Computed values

At the ΔSCF with r2SCAN (spin-purified singlet) level, hexagonal boron nitride co-doped with carbon at the B(1,2) and N(0,1) sites, oxygen at the N(0,2) site and beryllium at the B(1,1) site under an applied strain of (−0.5, 0)% shows a zero-phonon line of 3.296 eV.
At the DFT code (PBE) level, NV⁻ in diamond at (−0.28, −0.28, +0.14)% strain shows a zero-phonon line of 1.902 eV, a radiative lifetime of 27.7 ns and a Stark dipole along z of 2.95 D.
According to our DFT code (r2SCAN), NV⁻ in 3C-SiC with cap Sn at (−2, −2, +2)% strain has a zero-phonon line of 1.384 eV, a radiative lifetime of 29.7 ns and a Stark dipole along z of 0.447 D.
According to VASP (PBE, k-mesh), VV (q = 0) in zinc-blende SiC with Sn in three cap positions and strain components (+2%, +2%, +2%) has a zero-phonon line of 0.8183 eV, a Huang-Rhys factor S of 0.922 and a Stark dipole along z of -2.52 D.